Computed values

Cr5BSi3 in P63/mcm by DFT-PBEsol → electronic DOS in a window of about ±0.4 eV centered on the Fermi energy 0.992 states/eV per atom, spin polarisation near the Fermi level -1.80 %, largest atomic spin magnetic moment 0.358 μ_B
BiPt2Sb in P-6m2, hexagonal, neutral oxygen at an interstitial site, 32-atom simulation cell by DFT-r2SCAN → electronic DOS in a window of about ±0.4 eV centered on the Fermi energy 0.465 states/eV per atom
Ga3AlPt4Ti4Li4 in I4mm, tetragonal by DFT-HSE06 → electronic DOS in a window of about ±0.4 eV centered on the Fermi energy 0.313 states/eV per atom
GaPt6Ge in I-42m, tetragonal, neutral gallium-on-germanium antisite, 32-atom simulation cell by TM → electronic DOS in a window of about ±0.4 eV centered on the Fermi energy 0.503 states/eV per atom
Sr2IrInO6 in C2/m by DFT-r2SCAN → electronic DOS in a window of about ±0.4 eV centered on the Fermi energy 0.333 states/eV per atom, spin polarisation near the Fermi level -90.65 %, largest atomic spin magnetic moment 0.971 μ_B
Bi3Sn2Au6Sb in Amm2, orthorhombic by DFT-r2SCAN → electronic DOS in a window of about ±0.4 eV centered on the Fermi energy 0.416 states/eV per atom, isotropic shear modulus μ (Hill approximation) 17.46 GPa, VRH-averaged elastic modulus E 48.74 GPa, ΔE_mix vs. I4/mmm Au3SnSb2 and I4/mmm Au3SnBi2 2.919 meV atom⁻¹, Voigt-Reuss-Hill Poisson ratio ν_VRH 0.396, longitudinal acoustic velocity (polycrystalline average) 2.873 km/s
Ag2CuSn in Pm, Au substituting for Cu (next to 6 Ag, 2 Cu and 4 Sn), 12.5% Au by DFT (LDA) (remark: doubtful) → electronic DOS in a window of about ±0.4 eV centered on the Fermi energy 0.288 states/eV per atom
SnNi2Sb in P-6m2, hexagonal, neutral nickel vacancy defect, 32-atom simulation cell by DFT-HSE06 → electronic DOS in a window of about ±0.4 eV centered on the Fermi energy 0.377 states/eV per atom
epsilon-FeSi-type nickel monosilicide, substitutional titanium on the nickel site, 1/16 substitution by DFT-HSE06 (remark: doubtful: the average over energy may be far from the value at the Fermi level itself, and can even change the other way) → electronic DOS in a window of about ±0.4 eV centered on the Fermi energy 0.211 states/eV per atom
Ir5Ge7 in I4mm, tetragonal, neutral iridium-on-germanium antisite (5-fold site), 36-atom simulation cell by rev-vdW-DF2 → electronic DOS in a window of about ±0.4 eV centered on the Fermi energy 0.455 states/eV per atom
ZnPd2CoSc4 in R-3m, rhombohedral, neutral cobalt vacancy defect, 32-atom simulation cell by DFT-HSE06 → electronic DOS in a window of about ±0.4 eV centered on the Fermi energy 0.495 states/eV per atom
Ga3Zn3Hf in R-3m, rhombohedral, substitutional nickel on the zinc site, dopant: Ni, 16.7% by DFT (LDA) → electronic DOS in a window of about ±0.4 eV centered on the Fermi energy 0.473 states/eV per atom
Pt4Rh5Ir in P4/mmm, tetragonal, substitutional silver on the rhodium site (site 2 of 3), dopant: Ag, 20% by PBEsol+SOC → electronic DOS in a window of about ±0.4 eV centered on the Fermi energy 1.266 states/eV per atom
YNi2In in P63/mmc by DFT-HSE06 → electronic DOS in a window of about ±0.4 eV centered on the Fermi energy 0.485 states/eV per atom
SnGe4 in Cm, Bi substituting for Sn (site 1 of 2), 1 in 6 by HSE12s → electronic DOS in a window of about ±0.4 eV centered on the Fermi energy 0.161 states/eV per atom
Ba2Nb5O9 in P4/mmm, Au substituting for Nb (5-fold site), 1 in 10 by r2SCAN+SOC → electronic DOS in a window of about ±0.4 eV centered on the Fermi energy 0.123 states/eV per atom
RhSnBaGe2 in Fmm2, orthorhombic by rev-vdW-DF2 → electronic DOS in a window of about ±0.4 eV centered on the Fermi energy 0.434 states/eV per atom
VTi2Hf2N5 in R-3m, rhombohedral, neutral hafnium-on-titanium antisite, 40-atom simulation cell by r2SCAN+SOC → electronic DOS in a window of about ±0.4 eV centered on the Fermi energy 0.405 states/eV per atom
Ga4AgSr2Ge3 in C222, orthorhombic by SCAN → electronic DOS in a window of about ±0.4 eV centered on the Fermi energy 0.297 states/eV per atom
VBr2I in Cmcm, neutral Br vacancy, 32-atom cell by rVV10 → electronic DOS in a window of about ±0.4 eV centered on the Fermi energy 0.606 states/eV per atom, spin polarisation near the Fermi level 90.78 %, total spin moment m_s of the cell 17 μ_B, largest atomic spin magnetic moment 2.042 μ_B
TiNbCo8Cu2 in Cm, Zn substituting for Cu (next to 12 Co, 3 Cu and 1 Nb), 1 in 6 by DFT-PBEsol → electronic DOS in a window of about ±0.4 eV centered on the Fermi energy 1.353 states/eV per atom, spin polarisation near the Fermi level -35.84 %, total spin moment m_s of the cell 19.9 μ_B, largest atomic spin magnetic moment 1.307 μ_B
BiCuSr in R3m, rhombohedral, substitutional silver on the copper site (7-fold site), 1/8 substitution by DFT (LDA) → electronic DOS in a window of about ±0.4 eV centered on the Fermi energy 0.214 states/eV per atom
Hf3C2Si in P63/mmc, hexagonal by r2SCAN+SOC → electronic DOS in a window of about ±0.4 eV centered on the Fermi energy 0.255 states/eV per atom
Ge2SiC in R3m, neutral Ge vacancy (4-fold site), 28-atom cell by optB88-vdW (remark: doubtful: the average over energy may be far from the value at the Fermi level itself, and can even change the other way) → electronic DOS in a window of about ±0.4 eV centered on the Fermi energy 0.119 states/eV per atom
ZnNiRhSc in F-43m, cubic, substitutional palladium on the nickel site, 1/8 substitution by r2SCAN+rVV10 → electronic DOS in a window of about ±0.4 eV centered on the Fermi energy 0.439 states/eV per atom
rock-salt indium nitride in Fm-3m, cubic, substitutional platinum on the indium site, 1/16 substitution by DFT-PBEsol → electronic DOS in a window of about ±0.4 eV centered on the Fermi energy 0.120 states/eV per atom
CuZn3MnZr in R3m, rhombohedral by HSEsol → electronic DOS in a window of about ±0.4 eV centered on the Fermi energy 0.459 states/eV per atom, spin polarisation near the Fermi level -72.25 %, largest atomic spin magnetic moment 3.952 μ_B
B2 ZnY in Pm-3m, cubic by DFT (LDA) → electronic DOS in a window of about ±0.4 eV centered on the Fermi energy 0.936 states/eV per atom
Pt2WTiSi4 in P4/mmm, tetragonal, substitutional vanadium on the titanium site, 1/4 substitution by DFT-HSE06 → electronic DOS in a window of about ±0.4 eV centered on the Fermi energy 0.328 states/eV per atom, spin polarisation near the Fermi level -2.00 %, total spin moment m_s of the cell 2.804 μ_B, largest atomic spin magnetic moment 2.162 μ_B
BaZn3Ga4 in P4/mmm by DFT (LDA) (remark: doubtful) → electronic DOS in a window of about ±0.4 eV centered on the Fermi energy 0.385 states/eV per atom
TaNbMo2C2 in P3m1, W substituting for Ta, 1 in 4 by TM → electronic DOS in a window of about ±0.4 eV centered on the Fermi energy 0.395 states/eV per atom
W3Sn in Pm-3n by HSEsol → electronic DOS in a window of about ±0.4 eV centered on the Fermi energy 0.413 states/eV per atom